First-principles data

At the RPBE//rev-vdW-DF2 level, the surface reaction Si<sub>2</sub>H<sub>6</sub>(ads) → 2 SiH<sub>3</sub>(ads) on Si-terminated Mo<sub>3</sub>Si(110) with 3.0 CO per nm² coadsorbed (lateral cell area: 1.35 nm²) shows a reverse activation barrier from the separately adsorbed products of 0.85 eV and an energy of the transition state relative to the gas-phase reactant of -0.63 eV.

According to LAK on r2SCAN geometries, an H atom (neighbours Zn at 1.64 Å (which has 4 O), Zn at 1.66 Å (3 O); nearest O at 2.58 and 2.62 Å) at interstitial H (charge -1; as H on metal; nearest metals Zn at 1.6 Å, Zn at 1.7 Å, Zn at 2.3 Å, Zn at 2.5 Å and Ga at 2.9 Å) in amorphous gallium zinc oxide with an atomic Ga:Zn ratio of 1:2 (remark: such values missed their lab check, which had only other elements; a learned potential made the glass; usually not the lowest form at this charge) has a quadrupole coupling C_Q of ²H of 0.074 MHz and a field-gradient asymmetry η of 0.32.

According to ωB97X-D3(BJ), gaseous MoF5(NiPr2)⁺ (doublet, cation of: (diisopropylamido)pentafluoromolybdenum) (remark: the ion is at best metastable) has a shortest Mo-F distance (center to ligand) of 1.790 Å, a longest Mo-F distance (center to ligand) of 1.800 Å, a Mo-N distance of 2.150 Å, a smallest F-Mo-F angle of 88 degrees, a largest F-Mo-F angle of 171 degrees and a smallest F-Mo-N angle of 81 degrees.

At the rev-vdW-DF2 level, CHCHCH adsorbed on the (100) facet of NiAl with Al as the terminating layer shows a net Bader charge on the adsorbate of -2.25 e, a work function change on adsorption (one adsorbate per 1.0 nm²) of -0.28 eV and a highest harmonic wavenumber of the adsorbate of 2989 cm-1.

According to PBEsol on rescaled r2SCAN geometries, cleavage fracture on (010) planes in TiSi<sub>2</sub> (Cmcm, orthorhombic) (C49-type cell (a < c < b), separation between atomic layers spaced 1.57 Å, both cleaved surfaces exposing Si) (remark: not checked against measurements) has a relaxed work of separation (both faces together, in the 1×1 cell) of 3.84 J/m², a rigid work of separation (both faces together, unrelaxed) of 3.93 J/m² and a peak traction (in rigid separation, estimated at r2SCAN's peak opening) of 29.4 GPa.

At the DFT (PBEsol) level, Ca-doped wurtzite ZnS with Ca on 8.33% of cation sites (zero stress, single Zn<sub>44</sub>Ca<sub>4</sub>S<sub>48</sub> SQS, monodomain state) (remark: not checked against measurements) shows a piezoelectric constant e33 of 0.54 C/m², a piezoelectric constant e31 of -0.20 C/m², a piezoelectric constant e15 of -0.12 C/m² and a piezoelectric constant e31,f of a clamped film of -0.44 C/m².

According to PBE0-D3(BJ)//ωB97X-D3(BJ), the gas-phase reaction CoCp(CO)2 + Si(OH)(OSiH3)3 → Co(OH)(CO)2 + Si(OSiH3)3(cyclo[CHCHCHCHCH]) (second reactant: a molecular model of a lone silanol; surface modeled: silica) (remark: not checked against measurements; the saddle lies below the separated products; another of the model's groups binds in the highest saddle, which may lie too low) has an activation enthalpy at 298 K (from separated reactants, triplet path) of 146.9 kJ/mol.

At the LAK on r2SCAN geometries level, an O atom (bonded to 2 In and 1 Zn; 3.82 Å from the defect) at an O vacancy (charge 0; the missing O was bonded to 3 In and 1 Zn; nearest metals In at 2.0 Å, In at 2.1 Å, Zn at 2.5 Å, In at 2.7 Å and Zn at 2.9 Å) in amorphous indium gallium zinc oxide with an atomic ratio of In:Ga:Zn = 3:1:1 (remark: such values missed their lab check; a learned potential made the glass; it may ionize in a larger cell) shows a quadrupole coupling C_Q of ¹⁷O of 5.57 MHz.